At the PBEsol+D3 level, ordered Mg<sub>0.25</sub>Zn<sub>0.75</sub>Te in P-43m (remark: doubtful: it includes the strain energy of another functional's geometry) shows an E<sub>mix</sub> (ref. ZnTe and MgTe, both F-43m) of 17.80 meV/atom.
At the DFT-r2SCAN level, ordered Mg<sub>0.75</sub>Zn<sub>0.25</sub>Te in P-43m shows an E<sub>mix</sub> (ref. ZnTe and MgTe, both F-43m) of 13.48 meV/atom.